LaPdGaAl intermetallic (R3m)
functional: TASK
N(E) within ~0.2 eV of E<sub>F</sub>: 0.515 states/eV per atom
mean Fermi velocity ⟨v<sub>F</sub>⟩: 4.853 10⁵ m/s